With rev-vdW-DF2, we obtain for scission of surface-bound RuCl2(CO)2 into surface-bound RuCl2(CO) and CO on Ru(0001) predosed with Cl to 5.9 atoms/nm² (1.02 nm² cell) (remark: the barrier may be too high, as the path starts above the reactants' lowest state; the saddle has no imaginary mode on a rigid slab; the barrier may be too low, as DFT didn't follow the whole path; an earlier saddle may be higher) a length of the breaking Ru-C bond in the transition state of 2.75 Å, a transition-state net Bader charge of the adsorbate of -0.66 e and a ZPE correction to E_a,fwd of -0.03 eV.
Calculations on the reaction Ru(acac)(CO)2* → Ru(acac)(CO)* + CO* on Al-terminated RuAl(100) (acac: acetylacetonate) with rev-vdW-DF2 yield a length of the breaking Ru-C bond in the transition state of 3.42 Å, a modulus of the imaginary harmonic frequency of the transition structure on a rigid slab of 172 cm^-1, a transition-state net Bader charge of the adsorbate of -3.18 e and a ZPE correction to E_a,fwd of -0.06 eV.